First-principles data

Fe6PtCo (space group P4/mmm), (110) biaxial strain, ε∥ = +3%, ε⊥ = 0 | DFT (PBEsol) | mean nearest-neighbour (NN) spacing: 2.510 angstrom | distance from cobalt to the closest atom in its first coordination shell: 2.487 angstrom | longest Co bond length in the first coordination shell: 2.487 angstrom
KNaZn2F6 (space group Fm-3m), -1.5% axial strain in the [001] direction | DFT (PBE) | strain energy: 1.164 meV/atom | stress along the uniaxial loading direction (positive for tension): -1.599 GPa